TaV3N4 (Cmm2); PBEsol; E_f -1.34 eV/atom
V2Ga (I4/mmm, #139); r2SCAN+D3(BJ) (remark: doubtful); c-axis Drude plasma frequency 2.081 eV; ρ0 × λ (∥ c) 40.83 10⁻¹⁶ Ω m²
Be2Ge2P3Sb (C2, #5); PET-OMat-S (machine-learned potential); lowest zone-center optical phonon frequency (negative if imaginary) 110.5 cm⁻¹
Mo2IrCu (Fmmm, #69); PBEsol; near-Fermi-level density of states (DOS, window half-width ≈ 0.4 eV) 0.972 states/eV per atom; frequency of the highest optical mode at Γ in the computed cell 232.1 cm⁻¹